Formula & Space group & Functional & Constant-volume thermal pressure coefficient γV (r2SCAN+U, 300 K) [MPa/K] \\
\hline
Al3CrO6 & R3 & r²SCAN+U & 3.93 \\